DFT results

When As1 Ga3 P2 (Cc, No. 9) is calculated with HISS, the computed E_g^dir is 2.540 eV.